Computed values

[PBEsol ΔSCF on r2SCAN+rVV10 geometries] α-cristobalite SiO2(101) surface with 4.9 single silanol groups per nm², Te atom (in C3H9ClSbSiTe; bonded to Si and Sb) of the adsorbed product of the step O-SbCl2* + Te(SiMe3)2 → O-SbCl(Te(SiMe3))* + SiMe3Cl (earlier: SbCl3 binds at O-H and loses Cl as HCl), areal coverage of 0.61 per square nanometer (remark: its lab check passed, but had no case like this; its calibration, in a metal, may not carry over; the product may have lower forms; less sure, as electrons probably drifted into a level that the hole pulls down): core-level Te 3d5/2 binding energy (from the vacuum level of the adsorbate-free surface, calibrated to one measured line) = 578.34 eV